DFT results

According to r2SCAN, hexagonal RbPF6 [P6_3mc] has a volume of 19 Å³/atom.